Simulation summary

methylated amorphous SiO2 as a model for SiOCH, with 2.8 Si–CH3 nm⁻² and 1.4 OH nm⁻², bis(acetylacetonato)dicarbonylruthenium adsorbed, 1.45 nm² cell / transition-state theory on HSE06-D3(BJ)//r²SCAN+rVV10 (remark: not checked against measurements; one patch of a glass that a learned potential made; the slab may have a lower form) / Arrhenius Ea for molecular desorption at 250 °C 1.08 eV / log10 of the molecular desorption rate constant in s⁻¹ at 150 °C 6.9 / log10 of the molecular desorption rate constant in s⁻¹ at 250 °C 9.4 / log10 of the molecular desorption rate constant in s⁻¹ at 350 °C 11.0 / log10 of the molecular desorption rate constant in s⁻¹ at 450 °C 12.2
bare Ru(0001) surface, Hf(NO3)4 adsorbed on a full inhibitor layer of acetic acid (bound by AcOH → C2H3O2* + ½ H2; 7.6 per nm²), less one molecule per cell,, 1.57 nm² cell / transition-state theory on r²SCAN+rVV10 (remark: not checked against measurements; the adsorbed precursor has a lower state, perhaps behind a barrier; the adsorbed precursor is ionized, so this holds only at about one per cell; with estimated vibrations) / Arrhenius Ea for molecular desorption at 250 °C 0.70 eV / log10 A (s⁻¹), molecular desorption, 250 °C 17.7 / log10 of the molecular desorption rate constant in s⁻¹ at 150 °C 9.3 / log10 of the molecular desorption rate constant in s⁻¹ at 250 °C 10.9 / log10 of the molecular desorption rate constant in s⁻¹ at 350 °C 12.0
amorphous Si3N4 with 4.3 NH2 and 4.3 NH per nm², RuO4 adsorbed on a full inhibitor layer of methanesulfonic acid (bound by MeSO3H + NH2* → CH3SO3* + NH3; 3.4 per nm²), less one molecule per cell,, 1.16 nm² cell / transition-state theory on rev-vdW-DF2//r²SCAN+rVV10 (remark: not checked against measurements; one patch of a glass that a learned potential made; the slab has a lower form; with estimated vibrations) / Arrhenius Ea for molecular desorption at 250 °C 0.46 eV / log10 of the molecular desorption rate constant in s⁻¹ at 150 °C 9.9 / log10 of the molecular desorption rate constant in s⁻¹ at 250 °C 10.9 / log10 of the molecular desorption rate constant in s⁻¹ at 350 °C 11.6
bare TiN(100), bis(ethylcyclopentadienyl)ruthenium adsorbed, 1.16 nm² cell / transition-state theory on rev-vdW-DF2//r²SCAN+rVV10 (remark: not checked against measurements; its electronic state is in doubt) / Arrhenius Ea for molecular desorption at 250 °C 0.78 eV / log10 of the molecular desorption rate constant in s⁻¹ at 150 °C 8.6 / log10 of the molecular desorption rate constant in s⁻¹ at 250 °C 10.4 / log10 of the molecular desorption rate constant in s⁻¹ at 350 °C 11.6 / log10 of the molecular desorption rate constant in s⁻¹ at 450 °C 12.4
a-Al2O3 with an OH site density of 7.2 sites/nm², bis(ethylbenzene)molybdenum adsorbed on a full inhibitor layer of bis(dimethylamino)dimethylsilane (bound by SiMe2(NMe2)2 + H* → SiC4H12N* + C2H7N; 1.8 per nm²), 1.11 nm² cell / transition-state theory on optB88-vdW//r²SCAN+rVV10 (remark: not checked against measurements; crowded by its periodic images; one patch of a glass that a learned potential made; the slab has a lower form; with estimated vibrations) / Arrhenius Ea for molecular desorption at 250 °C 0.96 eV / log10 of the molecular desorption rate constant in s⁻¹ at 150 °C 7.0 / log10 of the molecular desorption rate constant in s⁻¹ at 250 °C 9.2 / log10 of the molecular desorption rate constant in s⁻¹ at 350 °C 10.7
bare W(110) surface, bis(tert-butylimido)bis(dimethylamido)molybdenum adsorbed on a full inhibitor layer of aniline (bound by aniline → C6H6N* + ½ H2; 2.0 per nm²), 1.48 nm² cell / transition-state theory on optB88-vdW//r²SCAN+rVV10 (remark: not checked against measurements; with estimated vibrations) / Arrhenius Ea for molecular desorption at 250 °C 1.16 eV / log10 of the molecular desorption rate constant in s⁻¹ at 150 °C 5.8 / log10 of the molecular desorption rate constant in s⁻¹ at 250 °C 8.5 / log10 of the molecular desorption rate constant in s⁻¹ at 350 °C 10.3
bare Mo(110) surface, MoO2Cl2 adsorbed on a full inhibitor layer of trimethoxy(propyl)silane (bound by Si(nPr)(OMe)3 → SiC5H13O2* + CH2O* + ½ H2; 2.0 per nm²), less one molecule per cell,, 1.54 nm² cell / transition-state theory on rev-vdW-DF2//r²SCAN+rVV10 (remark: not checked against measurements; with estimated vibrations) / Arrhenius Ea for molecular desorption at 400 °C 4.76 eV / log10 of the molecular desorption rate constant in s⁻¹ at 250 °C -27.8 / log10 of the molecular desorption rate constant in s⁻¹ at 400 °C -17.5 / log10 of the molecular desorption rate constant in s⁻¹ at 550 °C -11.0
a-HfO2 with an OH site density of 6.7 sites/nm², (cyclopentadienyl)tris(dimethylamido)hafnium adsorbed on a full inhibitor layer of pyrrole (bound by pyrrole + OH* → C4H4N* + H2O; 3.3 per nm²), less one molecule per cell,, 1.19 nm² cell / transition-state theory on optB88-vdW//r²SCAN+rVV10 (remark: not checked against measurements; one patch of a glass that a learned potential made; with estimated vibrations) / Arrhenius Ea for molecular desorption at 250 °C 1.54 eV / log10 of the molecular desorption rate constant in s⁻¹ at 150 °C 0.8 / log10 of the molecular desorption rate constant in s⁻¹ at 250 °C 4.3 / log10 of the molecular desorption rate constant in s⁻¹ at 350 °C 6.7
bare Cu(111) surface, tetrakis(dimethylamido)hafnium adsorbed on a full inhibitor layer of methanesulfonic acid (bound by MeSO3H → CH3SO3* + ½ H2; 5.4 per nm²), less one molecule per cell,, 1.48 nm² cell / transition-state theory on optB88-vdW//r²SCAN+rVV10 (remark: not checked against measurements; the inhibitors move aside, over an unknown barrier; the reference layer relaxed to a lower form; with estimated vibrations) / Arrhenius Ea for molecular desorption at 250 °C 1.45 eV / log10 of the molecular desorption rate constant in s⁻¹ at 150 °C 5.0 / log10 of the molecular desorption rate constant in s⁻¹ at 250 °C 8.3 / log10 of the molecular desorption rate constant in s⁻¹ at 350 °C 10.5
a-Ta2O5 with an OH site density of 4.7 sites/nm², H2O adsorbed on a full inhibitor layer of bis(dimethylamino)dimethylsilane (bound by SiMe2(NMe2)2 + H* → SiC4H12N* + C2H7N; 3.1 per nm²), 1.27 nm² cell / transition-state theory on optB88-vdW//r²SCAN+rVV10 (remark: r2SCAN+rVV10 missed its lab check on layers' densities and losses; one patch of a glass that a learned potential made; the slab has a lower form) / Arrhenius Ea for molecular desorption at 250 °C 0.53 eV / log10 of the molecular desorption rate constant in s⁻¹ at 150 °C 9.8 / log10 of the molecular desorption rate constant in s⁻¹ at 250 °C 11.1 / log10 of the molecular desorption rate constant in s⁻¹ at 350 °C 11.9 / log10 of the molecular desorption rate constant in s⁻¹ at 450 °C 12.4